At the the Bethe-Salpeter equation (on r2SCAN's bands) level, rhombohedral CdClF [R-3m, #166] shows a lowest singlet exciton binding energy from the Bethe–Salpeter equation of 0.564 eV, an energy offset ΔE of the lowest optically bright exciton from the lowest singlet state of 0.000 meV, a total oscillator strength per unit volume of the lowest-energy bright exciton of 1.80 per nm³ and a singlet–triplet exchange splitting of the lowest exciton of 71.6 meV.
According to HSE06 hybrid DFT, Bi2SeS2 [P-3m1] has a calculated bandgap energy of 1.55 eV.